[r²SCAN] Si at the coincidence interface of Ru(0001) with β-Si3N4(0001), one solute atom per 1.58 nm², matched at 25:3 surface cells, rotated by 30°, Si3N4 strained by 2.6% and 2.6% (remark: not checked against measurements; an idealized interface, with no sites tried inside the Si3N4): E_seg at the most favorable segregation site, relative to a substitutional site in bulk Ru (negative if bound) = -1.09 eV